Relaxed structures from a DFT study of the reaction SiH2Cl2* → SiH2Cl* + Cl* on Si-terminated tetragonal WSi2(112) precovered with 4.0 N(CH3)2 per nm²

They can include metastable forms and reference structures, such as a clean host or a free molecule. Learned potentials proposed many of the starting structures, and made any amorphous part.

A slab (C10H30N5Si60W24), relaxed in rev-vdW-DF2 with the first 48 atoms held:
129
Lattice="12.8777 0 0 -3.2607 9.6582 0 0 0 27.5" pbc="T T F"
Si 3.079 3.092 6
Si 9.518 3.092 6
Si -0.154 6.311 6
Si 6.285 6.311 6
Si 3.051 9.531 6
Si 9.49 9.531 6
Si 5.51 2.3 6.67
Si 11.949 2.3 6.67
Si 2.276 5.519 6.67
Si 8.715 5.519 6.67
Si -0.957 8.739 6.67
Si 5.482 8.739 6.67
W 1.479 1.485 7.322
W 7.918 1.485 7.322
W 4.685 4.705 7.322
W 11.124 4.705 7.322
W 1.451 7.924 7.322
W 7.89 7.924 7.322
Si 3.887 0.671 7.973
Si 10.326 0.671 7.973
Si 0.654 3.89 7.973
Si 7.093 3.89 7.973
Si 3.86 7.109 7.973
Si 10.299 7.109 7.973
Si 3.085 3.098 8.643
Si 9.524 3.098 8.643
Si -0.148 6.317 8.643
Si 6.29 6.317 8.643
Si 3.057 9.537 8.643
Si 9.496 9.537 8.643
W 5.493 2.283 9.294
W 11.932 2.283 9.294
W 2.26 5.503 9.294
W 8.699 5.503 9.294
W -0.973 8.722 9.294
W 5.465 8.722 9.294
Si 1.462 1.468 9.946
Si 7.901 1.468 9.946
Si 4.668 4.688 9.946
Si 11.107 4.688 9.946
Si 1.435 7.907 9.946
Si 7.874 7.907 9.946
Si 3.893 0.676 10.616
Si 10.332 0.676 10.616
Si 0.66 3.896 10.616
Si 7.099 3.896 10.616
Si 3.866 7.115 10.616
Si 10.304 7.115 10.616
W -0.148 6.311 11.244
W 3.083 3.099 11.26
W 9.528 3.096 11.264
W 6.279 6.319 11.261
W 3.057 9.531 11.271
W 9.493 9.535 11.262
Si 5.505 2.309 11.883
Si 11.943 2.297 11.88
Si 2.281 5.522 11.871
Si 8.709 5.532 11.886
Si -0.958 8.741 11.876
Si 5.485 8.736 11.884
Si 1.456 1.455 12.781
Si 7.899 1.462 12.78
Si 4.674 4.677 12.78
Si 11.118 4.676 12.76
Si 1.424 7.898 12.767
Si 7.862 7.88 12.817
W 3.897 0.682 13.143
W 7.12 3.911 13.132
W 10.335 7.134 13.148
W 10.339 0.683 13.16
W 0.682 3.912 13.151
W 3.89 7.148 13.191
Si -0.175 6.267 13.838
Si 3.081 3.02 13.87
Si 9.511 3.03 13.867
Si 6.279 6.242 13.883
Si 3.006 9.504 13.876
Si 9.472 9.465 13.863
Si 2.344 5.505 14.338
Si -0.705 2.18 14.494
Si 5.719 2.238 14.501
Si 8.989 5.405 14.495
Si -0.798 8.696 14.504
Si 5.595 8.76 14.537
H 4.752 4.317 16.137
N -0.671 2.281 16.244
N 5.667 2.418 16.242
H -1.226 4.319 16.231
N 8.901 5.45 16.242
N -0.694 8.571 16.234
H 8.757 7.553 16.252
N 5.498 8.741 16.275
H 3.742 0.65 16.372
H -1.773 6.765 16.407
H 4.059 7.207 16.372
H 10.146 0.655 16.471
H -0.084 0.285 16.609
H 8.905 3.361 16.55
H 6.762 0.675 16.651
C 4.903 3.492 16.851
C -0.692 3.597 16.866
C 8.455 6.687 16.862
H 0.331 3.992 17.048
H 7.35 6.71 16.959
C -1.131 7.424 17.007
C 4.683 7.816 17.041
C 0.166 9.457 16.992
C -0.068 1.272 17.095
C 8.588 4.288 17.053
C 6.325 9.605 17.099
C 6.285 1.51 17.185
H 3.904 3.148 17.196
H 0.99 1.514 17.327
H 7.503 4.213 17.256
H 1.073 8.923 17.34
H -0.261 6.834 17.363
H 5.436 3.901 17.729
H 5.31 7.135 17.651
H 4.017 8.361 17.739
H 7.046 9.018 17.7
H 8.963 0.528 17.806
H 7.067 2.023 17.778
H 11.663 3.543 17.839
H 2.903 0.185 17.889
H 5.551 1.095 17.902
H 8.891 6.796 17.872
H -1.7 7.75 17.899
H 9.117 4.349 18.023
H 12.262 1.197 18.054
